DFT results

According to PBEsol on HSE06 geometries, the Zn–vacancy pair (V(Si)–Zn(Si)) in diamond cubic Si (space group #227) (charge -2, spin 1, about C3v symmetry, nucleus: Si with 3 Si at 2.33 to 2.36 Å and 1 Zn at 2.38 Å, 4.33 Å from the atom with the most spin, mean of 3 alike) has a spin-up minus spin-down electron count in the atom's Voronoi cell of 0.038 electrons.